Calculated properties

We ran r²SCAN on orthorhombic ErRh3Si2 (Imma) and found that its volume-normalised absorption cross-section of a small spherical particle in water over 400–700 nm is 16 μm²/μm³ and its volume-normalised absorption cross-section of a small spherical particle in water over 700–1350 nm is 5.0 μm²/μm³.
We ran r²SCAN on rhombohedral Ca2MgN (R-3m) and found that its volume-normalised absorption cross-section of a small spherical particle in water over 400–700 nm is 46 μm²/μm³ and its volume-normalised absorption cross-section of a small spherical particle in water over 700–1350 nm is 4.0 μm²/μm³.
When monoclinic Sr2ZnBiSb (P21/m) is calculated with r2SCAN+rVV10, the volume-normalised absorption cross-section of a small spherical particle in water over 400–700 nm is 9.2 μm²/μm³ and the volume-normalised absorption cross-section of a small spherical particle in water over 700–1350 nm is 2.1 μm²/μm³.
When Mg5Ag2Ga (Pbam) is calculated with r²SCAN, the volume-normalised absorption cross-section of a small spherical particle in water over 400–700 nm is 8.6 μm²/μm³ and the volume-normalised absorption cross-section of a small spherical particle in water over 700–1350 nm is 2.1 μm²/μm³.
When rhombohedral Ag12TeO7 (R-3) is calculated with r²SCAN, the volume-normalised absorption cross-section of a small spherical particle in water over 400–700 nm is 18 μm²/μm³ and the volume-normalised absorption cross-section of a small spherical particle in water over 700–1350 nm is 11 μm²/μm³.
When CuAg5 (P4/mmm) is calculated with r²SCAN, the volume-normalised absorption cross-section of a small spherical particle in water over 400–700 nm is 44 μm²/μm³ and the volume-normalised absorption cross-section of a small spherical particle in water over 700–1350 nm is 0.44 μm²/μm³.
We ran r²SCAN on orthorhombic Sr2Zn3Al5 (Ibam) and found that its volume-normalised absorption cross-section of a small spherical particle in water over 400–700 nm is 13 μm²/μm³ and its volume-normalised absorption cross-section of a small spherical particle in water over 700–1350 nm is 6.7 μm²/μm³.
We ran r²SCAN on MgCuAl4 (Cmcm) and found that its volume-normalised absorption cross-section of a small spherical particle in water over 400–700 nm is 6.7 μm²/μm³ and its volume-normalised absorption cross-section of a small spherical particle in water over 700–1350 nm is 2.3 μm²/μm³.
When La4Ni3Bi8 (P-4m2) is calculated with r2SCAN+rVV10, the volume-normalised absorption cross-section of a small spherical particle in water over 400–700 nm is 19 μm²/μm³ and the volume-normalised absorption cross-section of a small spherical particle in water over 700–1350 nm is 6.5 μm²/μm³.
We ran r²SCAN on orthorhombic NbWCo (Fddd) and found that its volume-normalised absorption cross-section of a small spherical particle in water over 400–700 nm is 9.8 μm²/μm³ and its volume-normalised absorption cross-section of a small spherical particle in water over 700–1350 nm is 3.5 μm²/μm³.
When Hf3Po2 (I4/mmm) is calculated with r2SCAN+rVV10, the volume-normalised absorption cross-section of a small spherical particle in water over 400–700 nm is 9.4 μm²/μm³ and the volume-normalised absorption cross-section of a small spherical particle in water over 700–1350 nm is 5.2 μm²/μm³.
When orthorhombic Th6Cd7 (Pbam) is calculated with r²SCAN, the volume-normalised absorption cross-section of a small spherical particle in water over 400–700 nm is 13 μm²/μm³ and the volume-normalised absorption cross-section of a small spherical particle in water over 700–1350 nm is 2.7 μm²/μm³.
We ran r²SCAN on La3Zr2TaN6 (C2/m) and found that its volume-normalised absorption cross-section of a small spherical particle in water over 400–700 nm is 33 μm²/μm³ and its volume-normalised absorption cross-section of a small spherical particle in water over 700–1350 nm is 6.2 μm²/μm³.
When Mg2VIr3 (Cmmm) is calculated with r²SCAN, the volume-normalised absorption cross-section of a small spherical particle in water over 400–700 nm is 8.0 μm²/μm³ and the volume-normalised absorption cross-section of a small spherical particle in water over 700–1350 nm is 3.1 μm²/μm³.
When YCuAl (Pnma) is calculated with r²SCAN, the volume-normalised absorption cross-section of a small spherical particle in water over 400–700 nm is 23 μm²/μm³ and the volume-normalised absorption cross-section of a small spherical particle in water over 700–1350 nm is 5.7 μm²/μm³.
We ran r²SCAN on tetragonal Ba2SrCaPt (P4/mmm) and found that its volume-normalised absorption cross-section of a small spherical particle in water over 400–700 nm is 40 μm²/μm³ and its volume-normalised absorption cross-section of a small spherical particle in water over 700–1350 nm is 8.3 μm²/μm³.
We ran r²SCAN on orthorhombic Y2Ru3Si5 (Ibam) and found that its volume-normalised absorption cross-section of a small spherical particle in water over 400–700 nm is 12 μm²/μm³ and its volume-normalised absorption cross-section of a small spherical particle in water over 700–1350 nm is 5.0 μm²/μm³.
When tetragonal Ag8Ge (I4/mmm) is calculated with r²SCAN, the volume-normalised absorption cross-section of a small spherical particle in water over 400–700 nm is 23 μm²/μm³ and the volume-normalised absorption cross-section of a small spherical particle in water over 700–1350 nm is 1.9 μm²/μm³.
We ran r2SCAN+rVV10 on tetragonal ordered Hf0.5Zr0.5Bi2 (I422) and found that its volume-normalised absorption cross-section of a small spherical particle in water over 400–700 nm is 9.4 μm²/μm³ and its volume-normalised absorption cross-section of a small spherical particle in water over 700–1350 nm is 3.3 μm²/μm³.
When cubic ScRh3C (Pm-3m) is calculated with r²SCAN, the volume-normalised absorption cross-section of a small spherical particle in water over 400–700 nm is 9.5 μm²/μm³ and the volume-normalised absorption cross-section of a small spherical particle in water over 700–1350 nm is 3.5 μm²/μm³.
We ran r2SCAN+rVV10 on rhombohedral Sn2BiSb2 (R-3m) and found that its volume-normalised absorption cross-section of a small spherical particle in water over 400–700 nm is 3.9 μm²/μm³ and its volume-normalised absorption cross-section of a small spherical particle in water over 700–1350 nm is 0.93 μm²/μm³.
We ran r²SCAN on rhombohedral BaPdAuZn (R3m) and found that its volume-normalised absorption cross-section of a small spherical particle in water over 400–700 nm is 26 μm²/μm³ and its volume-normalised absorption cross-section of a small spherical particle in water over 700–1350 nm is 6.0 μm²/μm³.
When orthorhombic Pr2Pt3Si5 (Ibam) is calculated with r²SCAN, the volume-normalised absorption cross-section of a small spherical particle in water over 400–700 nm is 13 μm²/μm³ and the volume-normalised absorption cross-section of a small spherical particle in water over 700–1350 nm is 5.6 μm²/μm³.
We ran r²SCAN on LaIrGa2Al4 (P4/mmm) and found that its volume-normalised absorption cross-section of a small spherical particle in water over 400–700 nm is 16 μm²/μm³ and its volume-normalised absorption cross-section of a small spherical particle in water over 700–1350 nm is 6.1 μm²/μm³.
We ran r²SCAN on tetragonal Mg2RhIn2 (I41/amd) and found that its volume-normalised absorption cross-section of a small spherical particle in water over 400–700 nm is 19 μm²/μm³ and its volume-normalised absorption cross-section of a small spherical particle in water over 700–1350 nm is 4.8 μm²/μm³.
When orthorhombic La2Rh4In3 (Cmce) is calculated with r²SCAN, the volume-normalised absorption cross-section of a small spherical particle in water over 400–700 nm is 16 μm²/μm³ and the volume-normalised absorption cross-section of a small spherical particle in water over 700–1350 nm is 5.3 μm²/μm³.
When Zr5Si2Bi (I4/mcm) is calculated with r²SCAN, the volume-normalised absorption cross-section of a small spherical particle in water over 400–700 nm is 15 μm²/μm³ and the volume-normalised absorption cross-section of a small spherical particle in water over 700–1350 nm is 6.5 μm²/μm³.
When tetragonal La12MgAl3 (P4/mmm) is calculated with r²SCAN, the volume-normalised absorption cross-section of a small spherical particle in water over 400–700 nm is 15 μm²/μm³ and the volume-normalised absorption cross-section of a small spherical particle in water over 700–1350 nm is 3.6 μm²/μm³.
When La4C5 (Pbam) is calculated with r²SCAN, the volume-normalised absorption cross-section of a small spherical particle in water over 400–700 nm is 21 μm²/μm³ and the volume-normalised absorption cross-section of a small spherical particle in water over 700–1350 nm is 12 μm²/μm³.
When cubic ZrTaRu2 (Fm-3m) is calculated with r²SCAN, the volume-normalised absorption cross-section of a small spherical particle in water over 400–700 nm is 8.3 μm²/μm³ and the volume-normalised absorption cross-section of a small spherical particle in water over 700–1350 nm is 6.6 μm²/μm³.
We ran r²SCAN on tetragonal MgPt (P4/mmm) and found that its volume-normalised absorption cross-section of a small spherical particle in water over 400–700 nm is 21 μm²/μm³ and its volume-normalised absorption cross-section of a small spherical particle in water over 700–1350 nm is 3.5 μm²/μm³.
When tetragonal Ba2Ag3ZnIn4 (P-4m2) is calculated with r²SCAN, the volume-normalised absorption cross-section of a small spherical particle in water over 400–700 nm is 27 μm²/μm³ and the volume-normalised absorption cross-section of a small spherical particle in water over 700–1350 nm is 4.9 μm²/μm³.